Simulation summary

With r2SCAN meta-GGA, we obtain for Y4Rh7Sb6 (space group Im-3m, #229) a CIE L* of 76, an a* (CIELAB colour) of 0.00, a CIELAB b* of 7 and a CIELAB chroma of 7.
Calculations on ZrTi2Co (space group Pnma, #62) with r2SCAN meta-GGA yield a CIE L* of 81, an a* (CIELAB colour) of -1, a CIELAB b* of 2 and a CIELAB chroma of 2.